DFT results

1. inverse spinel In2MgS4 in Imma, #74: r2SCAN meta-GGA magnetization M 0.00 μB/atom
2. hexagonal MnN2Ti in P6_3mc, #186: r2SCAN, by a search for non-collinear orders total magnetic moment allowing for noncollinear order 0.00 μB per formula unit